DFT results

bare monoclinic HfO2(-111), one impact of a neutral 25 eV Ar atom, incident at 75° from the normal, on a line that passes 1.67 Å from Hf 0.9 Å below the top and 1.94 Å from O 0.4 Å below the top, slab at 0 K, depths below the host's highest atom, negative above it | r2SCAN molecular dynamics (remark: the total energy wasn't well conserved; one trajectory, not a mean) | rise in potential energy 170.4 fs into the simulation 0.88 eV | rise in potential energy 211 fs into the simulation 0.93 eV
clean TiN(100) surface, one impact of a neutral 25 eV Ar atom, θ = 0°, impact point 0.1 Å from the topmost atom, N, trajectory 0.10 Å from top-level N and 0.10 Å from Ti lying 2.2 Å beneath the top, T = 0 K, depth measured downward from the host's top atom, negative above it | r2SCAN molecular dynamics (remark: one trajectory, not a mean) | rise in potential energy 180.1 fs into the simulation 9.65 eV | rise in potential energy 221.4 fs into the simulation 9.63 eV
OCH3-functionalized α-cristobalite SiO2(101) at 4.9 nm⁻², recoil ejection of O from the surface, outward normal impulse on the oxygen atom, bound to the surface via 2 silicon neighbors and recessed 3.31 Å from the highest atom, recoil energy 12.02 eV, one trajectory in a 1.63 nm² cell at 0 K | r2SCAN molecular dynamics | rise in potential energy 75.94 fs into the simulation 9.89 eV | rise in potential energy 96.94 fs into the simulation 9.43 eV | rise in potential energy 119.44 fs into the simulation 9.25 eV | rise in potential energy 140.44 fs into the simulation 9.77 eV
bare germanium (100) with p(2×2) dimer buckling, one impact of a neutral 50 eV Ar atom, 0° off normal, aimed 0.1 Å from the uppermost Ge, initial line of flight 0.10 Å from top Ge and 1.87 Å from Ge at depth 1.6 Å, T_sub = 0 K, depth w.r.t. the uppermost host atom (+ below, − above) | r2SCAN molecular dynamics (remark: one trajectory, not a mean) | rise in potential energy 0.8 fs into the simulation 0.01 eV | rise in potential energy 5 fs into the simulation 0.13 eV | rise in potential energy 9.2 fs into the simulation 0.94 eV | rise in potential energy 13.5 fs into the simulation 4.52 eV | rise in potential energy 18.2 fs into the simulation 25.12 eV | rise in potential energy 20.3 fs into the simulation 31.29 eV
bare Mo(110), one impact of a neutral 25 eV Ne atom, incident along the normal, on a line that passes 0.87 Å from Mo at the top and 0.84 Å from Mo 2.1 Å below the top, slab at 0 K, depths below the host's highest atom, negative above it | r2SCAN molecular dynamics (remark: one trajectory, not a mean) | rise in potential energy 0.8 fs into the simulation -0.02 eV | rise in potential energy 5 fs into the simulation 0.03 eV | rise in potential energy 9.3 fs into the simulation 0.36 eV | rise in potential energy 13.5 fs into the simulation 2.48 eV | rise in potential energy 19.6 fs into the simulation 15.87 eV | rise in potential energy 27 fs into the simulation 6.77 eV